r2SCAN meta-GGA gives CHfSiSn in Pmm2 an E_f of 0.58 eV atom⁻¹.
rSCAN predicts that Li2BaSiSe4 in I-42m (remark: doubtful: it includes the strain energy of another functional's geometry) has an E_f of -1.40 eV atom⁻¹.